Simulation summary

HfZrO4 (Pc), La on Hf's site next to Sc on Hf's site, an ordered alloy by HSE06 -> binding energy of the complex (isolated defects minus complex) for (La(Hf)–Sc(Hf))[2-] formed from La(Hf)[-] + Sc(Hf)[-] -0.09 eV